In4GeSb2Te [I-42m] was studied in r2SCAN+rVV10, where its field gradient Vzz (In) equals 15.1 ×10²¹ V/m², its field gradient's asymmetry (In) equals 0.72, its quadrupole coupling size (In) equals 283 MHz, its highest NQR line (In) equals 45.1 MHz, its field gradient Vzz (Ge) equals -1.04 ×10²¹ V/m² and its field gradient's asymmetry (Ge) equals 0.00.
Within r2SCAN, Mn2TaSe4 [P-1] is found to have a field gradient Vzz (Ta) of 7.23 ×10²¹ V/m², a field gradient's asymmetry (Ta) of 0.13, a quadrupole coupling size (Ta) of 554 MHz and a highest NQR line (Ta) of 118 MHz.
KSn2(AsO4)3 [R-3c] was studied in r2SCAN, where its field gradient Vzz (K) equals -3.48 ×10²¹ V/m², its field gradient's asymmetry (K) equals 0.00, its quadrupole coupling size (K) equals 5.08 MHz, its highest NQR line (K) equals 2.54 MHz, its field gradient Vzz (Sn) equals -0.79 ×10²¹ V/m² and its field gradient's asymmetry (Sn) equals 0.00.
Within r2SCAN, YCoRh2Ga4 [R-3m] is found to have a field gradient Vzz (Rh) of -1.56 ×10²¹ V/m² and a field gradient's asymmetry (Rh) of 0.11.
Pt8In2As [P4/mmm] was studied in r2SCAN, where its field gradient Vzz (In) equals -0.05 ×10²¹ V/m², its field gradient's asymmetry (In) equals 0.00, its quadrupole coupling size (In) equals 0.958 MHz, its highest NQR line (In) equals 0.160 MHz, its field gradient Vzz (As) equals 2.38 ×10²¹ V/m² and its field gradient's asymmetry (As) equals 0.00.
Sc4CoNi [C2/c] was studied in r2SCAN, where its field gradient Vzz (Co) equals -2.69 ×10²¹ V/m², its field gradient's asymmetry (Co) equals 0.48, its quadrupole coupling size (Co) equals 27.4 MHz, its highest NQR line (Co) equals 5.72 MHz, its field gradient Vzz (Ni) equals 3.05 ×10²¹ V/m² and its field gradient's asymmetry (Ni) equals 0.84.
Within r2SCAN, Y4GaAlO [Cmcm] is found to have a field gradient Vzz (Ga) of -2.80 ×10²¹ V/m², a field gradient's asymmetry (Ga) of 0.18, a quadrupole coupling size (Ga) of 11.6 MHz, a highest NQR line (Ga) of 5.82 MHz, a field gradient Vzz (Al) of -0.74 ×10²¹ V/m² and a field gradient's asymmetry (Al) of 0.21.
BaAg10Zn2 [Fmmm] was studied in r2SCAN, where its field gradient Vzz (Ba) equals 2.94 ×10²¹ V/m², its field gradient's asymmetry (Ba) equals 0.92, its quadrupole coupling size (Ba) equals 16.7 MHz, its highest NQR line (Ba) equals 9.48 MHz, its field gradient Vzz (Zn) equals -2.31 ×10²¹ V/m² and its field gradient's asymmetry (Zn) equals 0.84.